At the r2SCAN+rVV10 level, initially bare Ru(0001), after adsorbing 1.3 O per nm² (0.76 nm² cell) (remark: from a provisional projection) shows a mean ICOHP of the intact back bonds to Ru before the modification (surface Ru bonded to 1 O of the added atoms) of -1.57 eV and a mean ICOHP of the intact back bonds to Ru after the modification (surface Ru bonded to 1 O of the added atoms) of -1.38 eV.